DFT results

We ran DFT (PBE) on Cu3NbSeS3 [R3m] and found that its volume per atom is 21.8 Å³ per atom.